{"compound": "β-silicon nitride", "space_group": "P6₃/m", "system": "Hf_Si–Al_Si pair, charge 0, spin 1/2, about Cs symmetry, nucleus: Hf with 5 N at 1.97 to 2.78 Å, part of the defect, 2.02 Å from the atom with the most spin", "method": "DD-PBE0 on HSE06 geometries", "net spin within the atom's Voronoi cell [electrons]": -0.007}
{"compound": "bulk GaAs (F-43m) in which 3.12% of the arsenic sites are occupied by phosphorus (impurity density 6.9×10²⁰ cm⁻³)", "system": "neutral dopants in a periodic supercell, undoped r2SCAN lattice parameters, without SOC", "method": "LAK on r²SCAN geometries", "remark": "not checked against measurements", "scattering potential of the dopant for conduction electrons (product of cell volume and r.m.s. matrix element, wave vector change 0.96 Å⁻¹, 0.42 eV from the band edge) [eV Å³]": 12}
{"compound": "α-quartz SiO2", "space_group": "P3221", "system": "B on Si's site next to interstitial Cu, net spin 1 μB at charge +1 and 0 μB at charge 0", "method": "DD-r²SCAN", "remark": "one vibration describes it poorly; such barriers missed their lab check, and real ones can be far lower", "nonradiative hole capture barrier in the Marcus approximation, charge state 0 before capture [eV]": 2.23}
{"compound": "N on O's site near the interface of amorphous Al2O3 on amorphous InGaZn4O7", "system": "1.0 Å into the amorphous InGaZn4O7 from interface 1, at a site bonded to 1 Al + 2 Ga + 1 Zn", "method": "HSE06 hybrid DFT", "remark": "one site in one model; the glass itself may hold the carrier; a nearby site is lower; a lower state of another sort isn't counted; includes a wider rearrangement of the stack; not converged with the cell's size; an unsure charge correction; this method missed its lab check; includes rebonding", "configuration-coordinate difference ΔQ between the +5 and +2 charge states [amu^½ Å]": 15.6}
{"compound": "α-molybdenum ditelluride", "system": "Ni_Mo", "method": "r²SCAN+rVV10", "Ni–Te nearest-neighbour bond length for charge +1 [angstrom]": 2.58, "magnitude of the Ni displacement from its lattice site for defect charge +1 [angstrom]": 0.05}
{"compound": "cleavage of CH₃I* into CH₃* and I* on Al/Cu-terminated η2-CuAl(001) (setting with b shortest and a longest)", "method": "RPBE//rev-vdW-DF2", "intrinsic activation energy of the surface step, from the adsorbed reactant [eV]": 0.58, "transition-state energy referenced to the vapour-phase reactant [eV]": 0.49}
{"compound": "product complex of the gas-phase ligand exchange Ir(acac)(cod) + SiH3N(CH3)2 → Ir(N(CH3)2)(cod) + SiH3OC(CH3)(CHC(CH3)(O))", "system": "singlet; acac: acetylacetonate, cod: 1,5-cyclooctadiene", "method": "PW6B95-D3(BJ)//ωB97X-D3(BJ)", "remark": "not checked against measurements", "ΔH(298 K) relative to separated reactants [kJ/mol]": -47.6}
{"compound": "unpassivated clean InP(110) surface", "system": "reaction GaCl3(g) → GaCl2* + Cl* (dissociative adsorption; GaCl2 goes to the P atom and Cl to the In atom) at two top atoms that face each other across a trough (bare In and bare P), 1.47 nm² surface cell", "method": "ωB97M-V//r²SCAN+rVV10", "remark": "not checked against measurements", "adsorption energy of the reactant before it reacts (negative values mean binding) [eV]": -2.54, "energy of reaction from isolated reactants to product, at the best site identified [eV]": -0.72}
{"compound": "monoclinic zirconium dioxide", "system": "F_O–C_O pair, charge 0, spin 1/2, on the O site with 4 Zr at a mean 2.21 Å and the O site with 3 Zr at a mean 2.09 Å, about C1 symmetry, nucleus: O with 4 Zr at 2.14 to 2.30 Å, 2.75 Å from the atom with the most spin", "method": "HSE06 hybrid DFT", "remark": "this charge is never the stable one", "Fermi contact hyperfine coupling a_iso of ¹⁷O [MHz]": -12.5, "¹⁷O dipolar hyperfine coupling T (A∥ = a_iso + 2T) [MHz]": -5.71, "net spin within the atom's Voronoi cell [electrons]": 0.037, "Ns↑ − Ns↓ in the atom's PAW sphere [electrons]": 0.002, "net p-electron spin within the atom's projector augmented-wave sphere [electrons]": 0.026}
{"compound": "amorphous In₃GaZn₂O₈ capped with amorphous Al₂O₃", "system": "O atom (bonded to 3 Al at 1.79 to 1.85 Å; 2.5 Å from the defect's centre; 5.3 Å into the amorphous Al2O3 from the other interface) at an O vacancy (charge 0; 5.2 Å into the amorphous Al2O3 from the interface) in a stack", "method": "PBEsol ΔSCF on HSE06 geometries", "remark": "atoms' shifts narrowly missed their lab check; one small model of the interface", "core-level shift (CLS) of O 1s from its mean binding energy inside the pristine (defect-free) amorphous Al₂O₃ [eV]": 0.05, "O 1s initial-state shift with respect to the average binding energy in the interior of the amorphous Al₂O₃ without the defect [eV]": 0.40, "screening contribution to the O 1s binding-energy shift with respect to the average inside the a-Al₂O₃ without the defect [eV]": -0.35}
{"compound": "one P atom on a free-standing trigonal-prismatic (1H) MoS₂ monolayer with one upper-plane S atom exchanged for O", "system": "as landed from underneath", "method": "r²SCAN+rVV10", "elevation above the sheet's mid-plane [angstrom]": -3.69, "net atomic charge of P from Bader analysis [e]": 0.41, "P magnetic moment integrated in the PAW sphere [μB]": 0.35, "d_min(guest P–sheet S) [angstrom]": 1.99, "maximal single-atom displacement in the host sheet [angstrom]": 0.05, "total magnetic moment [μB]": 1}
{"compound": "zircon-type hafnium orthosilicate", "system": "Mn_Hf, spin-polarized, total moment 3 μB at charge state 0 and 4 μB at charge state -1", "method": "HSE06 hybrid DFT", "remark": "such values missed their lab check", "emission FWHM at 0 K for electron capture in charge state 0 [eV]": 0.66}
{"compound": "adsorbed Ru monomer on Ag(111) stretched biaxially by 1.5%", "method": "transition-state theory on RPBE with r²SCAN+rVV10's prefactor", "remark": "not checked against measurements; only a scale, as the barrier is under 3 kT", "per-path rate constant for hopping in the lowest-barrier direction at 25 °C [s⁻¹]": 8e+11, "per-path rate constant for hopping in the lowest-barrier direction at 100 °C [s⁻¹]": 9.3e+11, "per-path rate constant for hopping in the lowest-barrier direction at 250 °C [s⁻¹]": 1.1e+12, "per-path rate constant for hopping in the lowest-barrier direction at 400 °C [s⁻¹]": 1.2e+12}
{"compound": "a-InGaZnO₄ with OH coverage of 6.9 nm⁻²", "system": "surface O atom (bonded to H and In, and to Ga of the adsorbate; donating an H bond to O; 0.3 Å above the adsorbate-free surface's top heavy atom) beside the adsorbed product of the step O-GaEt2* + H2O → O-GaEt(OH)* + C2H6 (earlier: GaEt3 binds at O-H and loses Et as C2H6), coverage = 0.86/nm2", "method": "r²SCAN on r²SCAN+rVV10 geometries", "remark": "one small patch, and a learned potential made the glass; the surface is metastable, as it has a lower form; the product may have lower forms", "ground-state QTAIM charge of O [e]": -1.32, "Bader atomic charge q(O) in the core-hole final state, hole charge counted [e]": -0.81}
{"compound": "amorphous InZnO_x (In/Zn = 1/5)", "system": "O atom (bonded to 2 In and 3 Zn; 3.66 Å from the defect) at interstitial H (charge -1; as a hydroxyl; nearest metals Zn at 2.5 Å, Zn at 2.5 Å, Zn at 2.6 Å, Zn at 2.7 Å and In at 2.9 Å)", "method": "r2SCAN meta-GGA", "remark": "such values missed their lab check; a learned potential made the glass; it may ionize in a larger cell; metals trap two of the electrons, and in HSE06 such forms are almost never as stable as charge +1; includes a lasting rearrangement of the glass", "¹⁷O NMR quadrupolar coupling parameter C_Q [MHz]": -0.93, "electric field gradient asymmetry parameter": 0.68}
{"compound": "gallium(III) nitride (GaN)", "system": "Ca_Ga–Be_Ga pair, charge -1, spin 1/2, about C1 symmetry, nucleus: Ga with 4 N at 1.91 to 1.98 Å, 1.98 Å from the atom with the most spin", "method": "HSE06 hybrid DFT", "⁶⁹Ga quadrupolar coupling constant CQ [MHz]": 16.2, "asymmetry parameter η": 0.80, "net spin within the atom's Voronoi cell [electrons]": -0.005, "Ns↑ − Ns↓ in the atom's PAW sphere [electrons]": -0.005, "net p-electron spin within the atom's projector augmented-wave sphere [electrons]": -0.011, "atomic d spin population ρd (PAW sphere) [electrons]": 0.008}
{"compound": "amorphous In-Zn oxide (In:Zn = 5:1)", "system": "O atom (neighbours In at 2.06 Å (which has 5 O), Zn at 2.10 Å (4 O), Zn at 2.15 Å (5 O), In at 2.29 Å (5 O); 2.8 Å from the defect) at an O vacancy (charge +2; the missing O was bonded to 2 In and 1 Zn; nearest metals Zn at 2.3 Å, In at 2.5 Å, In at 2.9 Å, Zn at 3.2 Å and In at 3.2 Å)", "method": "r²SCAN with a full core hole", "remark": "such values missed their lab check; a learned potential made the glass", "O K-edge absorption onset shift relative to the same atom without the defect [eV]": -0.10, "O K-edge absorption centroid shift relative to the same atom without the defect [eV]": 0.01}
{"compound": "trimolybdenum silicide (Mo₃Si)", "space_group": "Pm-3n", "system": "Rh_Si, Δμi ≤ 0 and vacancy E_f ≥ 0 as the only bounds on the rich limits, no limits from other compounds", "method": "RPBE on r²SCAN geometries", "remark": "not checked against measurements", "solution energy of Rh under Mo-rich conditions, relative to bulk Rh [eV]": -0.04, "solution energy of Rh under Si-rich conditions, relative to bulk Rh [eV]": 1.19}
{"compound": "amorphous In-Ga-Zn oxide (In:Ga:Zn = 2:3:1)", "system": "Ga atom (bonded to 4 O; 3.74 Å from the defect) at interstitial H (charge -1; as H on metal; nearest metals Ga at 1.5 Å, Ga at 2.4 Å, Ga at 2.8 Å, Ga at 3.1 Å and Ga at 3.3 Å)", "method": "HSE06 on r²SCAN geometries", "remark": "such values missed their lab check; a learned potential made the glass; usually not the lowest form at this charge; includes a lasting rearrangement of the glass; the sign means little, as η is near 1", "⁷¹Ga C_Q [MHz]": 13.4}
{"compound": "rutile titania", "space_group": "P4₂/mnm", "system": "Va_O–Mg_Ti pair, charge +1, spin 1/2, about C1 symmetry, nucleus: O with 3 Ti at 1.92 to 2.10 Å, 2.59 Å from the atom with the most spin", "method": "r²SCAN on HSE06 geometries", "remark": "this charge is never the stable one", "net spin within the atom's Voronoi cell [electrons]": 0.064}
{"compound": "zinc-blende GeSi", "space_group": "F-43m", "system": "interstitial Au, ordered model, charge +1", "method": "DFT (PBEsol)", "Au–Si distance to the 3 nearest Si neighbors [angstrom]": 2.45, "Au–Ge distance to the 3 nearest Ge neighbors [angstrom]": 2.56}
{"compound": "surface reaction SiH₂F_ads → SiHF_ads + H_ads on single-crystal Pt(111)", "method": "harmonic transition-state theory on rev-vdW-DF2", "remark": "this method missed its lab check on barriers; the saddle is mainly another motion than the bond's breaking", "log10 k_fwd (s⁻¹) at 200 °C": 12.1, "log10 k_fwd (s⁻¹) at 300 °C": 12.1, "log10 k_fwd (s⁻¹) at 400 °C": 12.1, "log10 of the reverse rate coefficient in s⁻¹ per surface site at 300 °C, for unit coverages of the reacting species": 2.4}
{"compound": "amorphous indium gallium zinc oxide with an atomic ratio of In:Ga:Zn = 1:3:2", "system": "Ga atom (bonded to 4 O; 2.95 Å from the defect) at an O vacancy (charge +2; the missing O was bonded to 2 Ga and 1 Zn; nearest metals Ga at 2.0 Å, Zn at 2.2 Å, Ga at 2.2 Å, Ga at 2.9 Å and Ga at 2.9 Å)", "method": "HSE06 on r²SCAN geometries", "remark": "such values missed their lab check; a learned potential made the glass", "⁷¹Ga C_Q [MHz]": 23.8}
{"compound": "amorphous indium gallium zinc oxide with an atomic ratio of In:Ga:Zn = 3:2:1", "system": "O atom (bonded to 1 In and 3 Ga; 3.63 Å from the defect) at an O vacancy holding two H (charge 0; as two H on metals; the missing O was bonded to 2 In and 2 Ga; nearest metals Ga at 1.6 Å, Ga at 1.9 Å, In at 2.9 Å, In at 3.4 Å and In at 3.5 Å)", "method": "LAK on r²SCAN geometries", "remark": "such values missed their lab check; a learned potential made the glass; includes a lasting rearrangement of the glass", "¹⁷O NMR quadrupolar coupling parameter C_Q [MHz]": 1.82}
{"compound": "single Nb adatom on the Cu(111) surface", "method": "r²SCAN+rVV10", "remark": "this method missed its lab check on barriers", "Ea for hopping along the fast-diffusion direction [eV]": 0.021}
{"compound": "tetragonal SrTiO3", "space_group": "I4/mcm", "system": "Os on Ti's site, charge +2, spin 1, about C1 symmetry, nucleus: O with 2 Ti at 1.87 to 2.05 Å and 2 Sr at 2.69 to 2.70 Å, 4.29 Å from the atom with the most spin", "method": "HSE06 hybrid DFT", "remark": "some of the distortion may be the host's own", "¹⁷O HFC principal value Aii (lowest in magnitude) [MHz]": 0.05, "¹⁷O principal hyperfine coupling constant (middle by magnitude) [MHz]": 0.06, "¹⁷O A-tensor eigenvalue of largest magnitude [MHz]": -2.16, "core contribution to the ¹⁷O Fermi contact term [MHz]": 0.54}
{"compound": "Zr(NEtMe)4 adsorbed on bare TiN(111), ending in Ti", "system": "non-dissociative adsorption, θ = 0.68 nm⁻²", "method": "vdW-DF2", "remark": "at best metastable, as a reacted form is lower in r2SCAN+rVV10", "minimum N-Ti distance between adsorbate N and surface Ti [angstrom]": 2.31}
{"compound": "the reaction AlH(CH3)2* → Al(CH3)2* + H* on Al/Sc-terminated Al3Sc(111) precovered with 5.2 I per nm²", "system": "1.16 nm² cell", "method": "r²SCAN+rVV10//rev-vdW-DF2", "remark": "this method puts whole depositions too far uphill; an adsorbed state may be short-lived; the layer rearranges into a higher form than its reference, and a lower one may exist", "surface reaction energy ΔE, each adsorbate in its own cell [eV]": -0.40}
{"compound": "FSG (SiOF) with 7 at.% F (modeled as Si₃₆F₈O₆₈)", "system": "reaction Si-F + H2S → Si-SH + HF of one molecule with one Si-F bond, at one 1.58 Å bond picked for a low transition state, with the attacked Si bonded to 1 F and 3 O, and the leaving F to 1 Si, with the molecule beside it, before it reacts", "method": "r²SCAN+rVV10", "remark": "the glass is a bond-switching model", "d(Si–F) between the attacked and leaving atoms [angstrom]": 1.59, "distance of the molecule's sulfur atom from the attacked silicon atom [angstrom]": 5.00, "distance d(S–H) between the molecule's S and the H being transferred [angstrom]": 1.34, "distance between the leaving F and the transferred H [angstrom]": 2.46}
{"compound": "α-Al₂O₃ (1-102) surface without adsorbates", "system": "etch step (*Cl)2(*O)2AlCl → the surface without it + AlCl3(g) (AlCl3 leaving; once the site has reacted with 3 HCl), 1.22 nm² surface cell", "method": "r²SCAN+rVV10", "vacuum-aligned HOMO level of the starting slab [eV]": -7.32, "slab conduction band minimum (CBM) including surface states, relative to vacuum, before reaction [eV]": -2.49}
{"compound": "the gas-phase oxygen transfer Pt(PF3)3 + N2O → PtO(PF3)3 + N2", "method": "transition-state theory with Eckart tunneling on ωB97M-V//ωB97X-D3(BJ)", "remark": "this method missed its lab check on rates; needs a change of spin, so may be far slower; a path in another spin may be far faster; strong spin-orbit coupling is left out; a far lower saddle may exist", "common logarithm of the high-pressure-limit reaction probability per collision at 100 °C on the triplet potential energy surface": -42.6, "common logarithm of the high-pressure-limit reaction probability per collision at 200 °C on the triplet potential energy surface": -34.3, "common logarithm of the high-pressure-limit reaction probability per collision at 300 °C on the triplet potential energy surface": -28.9, "common logarithm of the high-pressure-limit reaction probability per collision at 400 °C on the triplet potential energy surface": -25.1}
{"compound": "nickel disilicide (NiSi₂)", "space_group": "Fm-3m", "system": "CaF2 prototype, tensile axis ∥ [110], all other σij = 0", "method": "r2SCAN meta-GGA", "remark": "past the first instability in r2SCAN", "ρv² of the slowest elastic wave at 17.5% elongation [GPa]": 26.1, "ρv² of the slowest elastic wave at 20% elongation [GPa]": 22.7}